Calculated properties

With transition-state theory on optB88-vdW//r2SCAN+rVV10, we obtain for the reaction Mo(CO)6 → Mo(CO)5* + CO* at a full inhibitor layer of (dimethylamino)dimethyl(octyl)silane (bound by SiMe2(nOct)(NMe2) → SiC12H28N* + ½ H2; 1.1 per nm²) on clean TiN(100) (1.78 nm² cell, gas at 10 Pa) (remark: not checked against measurements; from a constrained structure, not a true saddle; its electronic state is in doubt; the product can fall back, so it assumes a further step that takes 1 s; with estimated vibrations) a log10 of net reaction events per site per second at 150 °C, disregarding competing reactions of -5.5, a log10 of net reaction events per site per second at 250 °C, disregarding competing reactions of -7.5 and a log10 of net reaction events per site per second at 350 °C, disregarding competing reactions of -8.8.

With transition-state theory on rev-vdW-DF2//r2SCAN+rVV10, we obtain for the reaction [C4H9S]* + Ru(tmm)(CO)3 → [C4H9S]Ru(tmm)(CO)2* + CO (Ru(tmm)(CO)3 = tricarbonyl(trimethylenemethane)ruthenium) at a full inhibitor layer of butanethiol (bound by BuSH + F* → C4H9S* + HF; 4.2 per nm²), less one molecule per cell, on amorphous HfO2 with 6.7 F per nm² (1.19 nm² cell, gas at 10 Pa) (remark: not checked against measurements; an unconfirmed saddle; one patch of a glass that a learned potential made; the separated products may be too high; the slab has a lower form; with estimated vibrations) a log10 of net reaction events per site per second at 150 °C, disregarding competing reactions of -17.5, a log10 of net reaction events per site per second at 250 °C, disregarding competing reactions of -14.3 and a log10 of net reaction events per site per second at 350 °C, disregarding competing reactions of -12.2.

Calculations on the reaction [C8H18O3P]* + Ru(tmm)(CO)3 → [C8H18O3P]Ru(tmm)(CO)2* + CO (Ru(tmm)(CO)3 = tricarbonyl(trimethylenemethane)ruthenium) at a full inhibitor layer of octylphosphonic acid (bound by OctPO3H2 + OH* → PC8H18O3* + H2O; 4.1 per nm²), less one molecule per cell, on amorphous SiO2 with 4.1 OH per nm² (1.45 nm² cell, gas at 10 Pa) with transition-state theory on ωB97M-V//r2SCAN+rVV10 (remark: not checked against measurements; an unconfirmed saddle; one patch of a glass that a learned potential made; the reference layer relaxed to a lower form; the separated products may be too high; the slab has a lower form; with estimated vibrations) yield a log10 of net reaction events per site per second at 150 °C, disregarding competing reactions of -19.3, a log10 of net reaction events per site per second at 250 °C, disregarding competing reactions of -15.9 and a log10 of net reaction events per site per second at 350 °C, disregarding competing reactions of -13.6.

With transition-state theory on rev-vdW-DF2//r2SCAN+rVV10, we obtain for the reaction Mo(NtBu)2(NMe2)2 → Mo(NtBu)2(NMe2)* + NMe2* (Mo(NtBu)2(NMe2)2 = bis(tert-butylimido)bis(dimethylamido)molybdenum) at a full inhibitor layer of aniline (bound by aniline → C6H6N* + ½ H2; 2.7 per nm²), less one molecule per cell, on bare W(110) surface (1.48 nm² cell, gas at 10 Pa) (remark: not checked against measurements; an unconfirmed saddle; the product can fall back, so it assumes a further step that takes 1 s; with estimated vibrations) a log10 of net reaction events per site per second at 150 °C, disregarding competing reactions of -7.4, a log10 of net reaction events per site per second at 250 °C, disregarding competing reactions of -8.6 and a log10 of net reaction events per site per second at 350 °C, disregarding competing reactions of -10.3.

Calculations on the reaction [C6H6N]* + Ru(EtCp)(dmpd) → dmpd* + [C6H6N]Ru(EtCp) (Ru(EtCp)(dmpd) = (2,4-dimethylpentadienyl)(ethylcyclopentadienyl)ruthenium) at a full inhibitor layer of aniline (bound by aniline → C6H6N* + ½ H2; 5.4 per nm²), less one molecule per cell, on bare Cu(111) surface (1.48 nm² cell, gas at 10 Pa) with transition-state theory on rev-vdW-DF2//r2SCAN+rVV10 (remark: not checked against measurements; a higher saddle may lie on the way; a surface atom is drawn up, over an unknown barrier; no saddle was found; the products lie above the transition state; with estimated vibrations) yield a log10 of net reaction events per site per second at 150 °C, disregarding competing reactions of -45.6, a log10 of net reaction events per site per second at 250 °C, disregarding competing reactions of -36.6 and a log10 of net reaction events per site per second at 350 °C, disregarding competing reactions of -30.4.

With transition-state theory on r2SCAN+rVV10, we obtain for the reaction C3H4F3S* → C3H4F3* + S* at a full inhibitor layer of CF3C2H4SH (bound by CF3C2H4SH → C3H4SF3* + ½ H2; 5.7 per nm²) on bare Ru(0001) surface (1.57 nm² cell) (remark: this method missed its lab check on layers' densities and losses; the loss may only thin the layer; the product can fall back, so it assumes a further step that takes 1 s; the products may lie far above their lowest places; with estimated vibrations) a log10 of net reaction events per site per second at 150 °C, disregarding competing reactions of -4.3, a log10 of net reaction events per site per second at 250 °C, disregarding competing reactions of -3.6, a log10 of net reaction events per site per second at 350 °C, disregarding competing reactions of -3.0 and a log10 of net reaction events per site per second at 450 °C, disregarding competing reactions of -2.7.